Computed values

We ran r2SCAN, intrinsic part, bands filled at 300 K on cubic AgIrMg2 (space group F-43m, No. 216) and found that its spin Hall conductivity in r2SCAN with the spin along its own flow is 0 ħ/e S/cm and its spin Hall conductivity in r2SCAN is 497 ħ/e S/cm.
We ran r2SCAN, intrinsic part, bands filled at 300 K on Pd25Ge9 (space group P-3) and found that its spin Hall conductivity in r2SCAN with the spin along its own flow is 35 ħ/e S/cm and its spin Hall conductivity in r2SCAN is 394 ħ/e S/cm.
We ran r2SCAN, intrinsic part, bands filled at 300 K on hexagonal ordered TaSb0.5As0.5 (space group P-6m2, No. 187) and found that its spin Hall conductivity in r2SCAN with the spin along its own flow is 64 ħ/e S/cm and its spin Hall conductivity in r2SCAN is -289 ħ/e S/cm.
We ran r2SCAN, intrinsic part, bands filled at 300 K on cubic AgIrLi2 (space group Fm-3m, No. 225) and found that its spin Hall conductivity in r2SCAN with the spin along its own flow is 0 ħ/e S/cm and its spin Hall conductivity in r2SCAN is 912 ħ/e S/cm.